Calculated properties

a-InGaZnO4 model prepared by cooling at 270 K/ps, O atom (bonded to 3 In; 3.15 Å from the defect) at an O vacancy (charge 0; the missing O was bonded to 2 In and 1 Ga; nearest metals Ga at 1.1 Å, In at 2.0 Å, In at 3.0 Å, Zn at 3.2 Å and In at 3.6 Å) / r2SCAN (remark: not checked against measurements; a learned potential made the glass; includes a lasting rearrangement of the glass; with the core hole its sign may differ) / ΔEB(O 1s, initial state) with respect to the pristine-film O average: -0.37 eV / O 1s binding energy shift in the initial-state approximation, relative to the same atom without the defect: -0.36 eV
Si30B8O72 model of borosilicate glass with four B for every 15 Si, reaction Si-O + H2O → Si-OH + H-O of one molecule with one Si-O bond, at one typical 1.62 Å bond of the attacked SiO4 unit, leaving O shared by 2 Si with a bond angle of 136°, transition-state values / r2SCAN+rVV10 (remark: the glass is a bond-switching model; the highest of 2 saddles) / distance of the departing oxygen atom from the attacked silicon atom: 2.25 Å / separation between the Si under attack and the incoming molecule's O: 1.69 Å / distance between the attacking molecule's oxygen and the transferring hydrogen: 1.98 Å / O(leaving)–H(transferred) distance: 0.97 Å
CuAu-I ordered InGaAs2 (P-4m2), vacancy of Ga next to interstitial H, an ordered alloy, in its lowest form at each charge / HSE06 (remark: not checked against measurements) / ε(-1/-2) − E_VBM at ΔV/V = -1.5% (hydrostatic): 0.325 eV / ε(-1/-2) − E_VBM at ΔV/V = +1.5% (hydrostatic): 0.360 eV / defect level E(-1/-2) − Ev, (001) biaxial strain of -2%: 0.216 eV / defect level E(-1/-2) − Ev, (001) biaxial strain of +2%: 0.420 eV / ε(-1/-2) − E_VBM for the lowest-energy orientation under uniaxial stress along tetragonal [100] at -1% strain: 0.277 eV / ε(-1/-2) − E_VBM for the lowest-energy orientation under uniaxial stress along tetragonal [100] at +1% strain: 0.338 eV
zinc-blende GaAs (F-43m), Cr on Ga's site, net spin 2 μB at charge +1 and 3 μB at charge 0 / r2SCAN (remark: may be a broken-symmetry spin state) / ΔQ (+1/0): 2.46 amu^½ Å / largest atomic displacement between the +1 and 0 charge states: 0.13 Å
CHC/Ru(0001) / rev-vdW-DF2 / nearest-neighbour C_ads–Ru_surf distance: 1.98 Å / d(C–C) in the adsorbate: 1.40 Å / length of the C–H bond in the adsorbed state: 1.09 Å
clean (110) facet of W, reaction Hhfac → C5HF6O2* + H* (by C-H scission; Hhfac = hexafluoroacetylacetone (enol)), supercell area of 1.13 nm² / optB88-vdW//r2SCAN+rVV10 (remark: not checked against measurements) / reaction energy from the separated reactants to the adsorbed products: -3.45 eV
the gas-phase dissociative electron attachment e⁻ + Ru(NH2)2 → Ru(NH2)⁻ + NH2 / ωB97M-V//ωB97X-D3(BJ) (remark: not checked against measurements; a ground state's spin is unsure; spin-contaminated) / reaction threshold energy from thermochemistry at 0 K: 2.35 eV
hydroxylated monoclinic HfO2(-111) slab with a terminal OH density of 2.3 nm⁻² and a bridging OH density of 2.3 nm⁻², reaction OH* + aniline → NHPh* + H2O, 1.31 nm² surface unit cell, gas-phase pressure of 10 Pa / transition-state theory on optB88-vdW//r2SCAN+rVV10 (remark: r2SCAN+rVV10 missed its lab check on sticking probabilities; a lower path may exist; an unconfirmed saddle; with estimated vibrations) / log10(r_net / s⁻¹) per site at 150 °C, competing reactions neglected: -3.7 / log10(r_net / s⁻¹) per site at 250 °C, competing reactions neglected: 0.2 / log10(r_net / s⁻¹) per site at 350 °C, competing reactions neglected: 1.4 / log10(r_net / s⁻¹) per site at 450 °C, competing reactions neglected: 1.5
dissociative electron attachment to gas-phase CHF2CF2 yielding F⁻ and CHF2CF, parent molecule: 1,1,2,2-tetrafluoroethyl radical / r2SCAN-D4//ωB97X-D3(BJ) (remark: not checked against measurements) / reaction threshold energy from thermochemistry at 0 K: 1.86 eV
In-O bond breaking by H2O, with assistance from NH3, in the water-solvated In(OH)2(H2O)-OIn(OH)2(H2O) cluster model of In2O3, hydrolysis in 1 M etchant with 3 extra explicit solvent waters / ωB97M-V/C-PCM//B3LYP-D4 (remark: this method missed its lab check; the metal has fewer neighbors than in many solids, so may react far more easily than its film; the metal may hold too few waters; ωB97M-V's barriers on metals are below measured ones; forms with a further bridge, which can be much lower, were left out) / effective activation Gibbs energy at 25 °C (maximum rise above the lowest preceding minimum, reactants included): 43.2 kJ mol⁻¹ / log10 of the reaction rate per bond in 1/s from the Eyring equation at 25 °C with 1 M etchant: 5.2
free pair of neutral cesium and iridium atoms, vs. Ecm, classical scattering on the repulsive part of V(r), lowest state found / scalar-relativistic ωB97M-V (remark: not checked against measurements) / transport cross-section σtr at E = 100 eV: 5.67 Å² / transport cross-section σtr at E = 300 eV: 3.82 Å² / transport cross-section σtr at E = 1000 eV: 2.25 Å² / transport cross-section σtr at E = 3000 eV: 1.26 Å²
isolated P atom on suspended pristine monolayer h-BN, TS geometry for crossing the membrane / r2SCAN+rVV10 (remark: bonds of the sheet break open; the guest pulls one of the sheet's atoms from its place) / highest harmonic vibrational frequency of the guest (sheet fixed): 666 1/cm / harmonic frequency of the adsorbate's 2nd highest mode (frozen substrate): 646 1/cm / guest harmonic frequency ω (mode 3 in descending order, sheet held stationary): 305 1/cm